First-principles data

[r²SCAN+rVV10 with HSE06 band edges] P63/mcm Hf5Al3N(10-10) on Fd-3m CoCr2O4(110) (remark: this method failed a lab check: a barrier's change between two metals on one substrate): n-type barrier height = 1.41 eV, p-type barrier height = 2.45 eV